Within PBEsol, the band of the Ru-C stretch of CH bonded to two C, Pt and Ru (mixed with the skeletal bend at CH bonded to two C, Pt and Ru; 2 modes per cell) at the reacting site after the step Pt(MeCp)Me3 → C9H15Pt* + H* (Pt(MeCp)Me3 dissociates at a C-H bond of the ring's methyl) on bare Ru(0001) (1.0 nm² cell) (remark: not checked against measurements; the product may have lower forms) is found to have an IR band intensity per simulation cell (electric field along the surface normal) of 11 km/mol. Si on Hf's site next to interstitial N in monoclinic HfO2 [P21/c] (charge +2, spin 1/2, about C1 symmetry, nucleus: Si with 4 O at 1.64 to 1.85 Å and 1 N at 1.78 Å, part of the defect, 1.78 Å from the atom with the most spin) was studied in HSE06, where its local spin population from Voronoi analysis equals 0.005 electrons, its atomic s spin population ρ$_s$ (PAW sphere) equals -0.003 electrons, its site-projected net spin of p character (PAW sphere) equals -0.005 electrons and its d-orbital spin population in the atom's PAW sphere equals 0.004 electrons. Within DD-PBE0 on HSE06 geometries, the ($\mathrm{Sn_{Ga}}$ + $\mathrm{Mn_{Ga}}$) complex in hexagonal GaN (charge +1, spin 2, about C1 symmetry, nucleus: Ga with 4 N at 1.94 to 1.95 Å, 3.18 Å from the atom with the most spin) is found to have a local spin population from Voronoi analysis of 0.011 electrons. Within r2SCAN+rVV10, 4.4 O per nm² adsorbed on fully H-capped Ge(110) (one H on every topmost Ge) (1.36 nm² cell) is found to have a Q$_{Bader}$ (mean, before modification) of surface Ge that ends up bonded to 1 added O of 0.31 e, an average Bader charge on surface Ge atoms with 1 added O, after surface modification of 0.65 e, a mean Ge–Ge back-bond length before modification, for back bonds that stay intact, surface Ge bonded to 1 of the added O of 2.433 Å and a d$_{bb}$(Ge–Ge), mean over intact back bonds, after modification, surface Ge bonded to 1 added O of 2.437 Å. The reaction HF(g) → HF(surface, split or whole) on GeO$_2$(110) (rutile, initially clean) + 3.7 HF(ads) per nm² (1.07 nm² cell) was studied in (RPA+rSE)@PBEsol//r2SCAN+rVV10 (remark: not checked against measurements; sensitive to the slab's thickness), where its cumulative average reaction energy up to this coverage, starting from zero equals -1.62 eV. BaZrO$_3$ (perovskite, 8 f.u. cell, 1 Mg in place of Ba) (stress-free, space group Amm2, pseudocubic axes a ≤ b ≤ c, single domain at 0 K and fixed strain) was studied in LDA (remark: not checked against measurements; the cell is polar, so this may be a frozen ferroelectric's response), where its a-axis large-signal dielectric constant κ for a ±1 MV/cm field swing equals 34.6, its a-axis polarisation induced by a field of 1 MV/cm equals 2.98 μC/cm2 and its ESD at 1 MV/cm along a equals 1.49 J/cm³. Within r2SCAN, zinc blende ZnO with Hf on 4.17% of the cation sites and compensating vacancies on 4.17% of the cation sites (stress-free, one quasi-random Zn44Hf2O48 cell) (remark: not checked against measurements) is found to have an energy relative to the wurtzite-type (B4) structure of 2.6 meV per formula unit. Within LDA on r2SCAN+rVV10 geometries, a shorted capacitor of polar (Pca21) ZrO2 (001) between W(110) electrodes (10 cation planes thick, bcc W strained to fit the film, abrupt single-domain model, polarization counted from cubic fluorite) (remark: not checked against measurements) is found to have an out-of-plane electric field in the film (negative when opposite to the polarization) of 1.1 MV/cm.